Simulation summary

Task: estimate the r2SCAN+rVV10 result for RbBiMgSe3 [P21/m].
Answer: Mg–Se nearest-neighbor distance 2.55 Å, Bi–Se nearest-neighbor distance 2.75 Å and Rb–Se nearest-neighbor distance 3.45 Å

Task: estimate the r2SCAN+U result for triclinic TiVO$_{3}$ [P1, No. 1].
Answer: mean Bader effective charge Q$_{B}$ of Ti 2.29 e, mean Bader effective charge Q$_{B}$ of V 1.66 e and mean Bader effective charge Q$_{B}$ of O -1.31 e